Simulation summary

Within ωB97X-D3(BJ), gaseous CH3F⁺ (doublet, cation of: fluoromethane) is found to have a largest H–C–H bond angle of 118 °.